Computed values

LAK on r2SCAN geometries run on a-InGaZnO4 at a low density of 4.75 g/cm³, In atom (bonded to 6 O; 3.78 Å from the defect) at an O vacancy holding one H (charge +1; as H on metal; the missing O was bonded to 3 In; nearest metals In at 2.0 Å, In at 2.2 Å, In at 2.3 Å, Ga at 3.2 Å and Zn at 3.6 Å) (remark: such values missed their lab check, which had only other elements; a learned potential made the glass) finished: indium-115 quadrupolar coupling C_Q = -241 MHz
transition-state theory on HSE06-D3(BJ)//r2SCAN+rVV10 run on methylated amorphous SiO2 (a model of SiOCH), with 2.8 Si-CH3 and 1.4 OH per nm², reaction SiMe3(NHSiMe3) → hmds* + H* (by N-H scission, opening one of the surface's Si-O bonds; SiMe3(NHSiMe3) = hexamethyldisilazane), 1.45 nm² cell, gas at 10 Pa (remark: r2SCAN+rVV10 missed its lab check on sticking probabilities; a higher saddle may lie on the way; one patch of a glass that a learned potential made; the product can fall back, so it assumes a further step that takes 1 s; the saddle may be that of another motion; the slab may have a lower form; with estimated vibrations) finished: base-10 logarithm of the per-site net rate in s⁻¹ at 150 °C, assuming no competing reactions = -27.3, base-10 logarithm of the per-site net rate in s⁻¹ at 250 °C, assuming no competing reactions = -25.1, base-10 logarithm of the per-site net rate in s⁻¹ at 350 °C, assuming no competing reactions = -23.7, base-10 logarithm of the per-site net rate in s⁻¹ at 450 °C, assuming no competing reactions = -22.7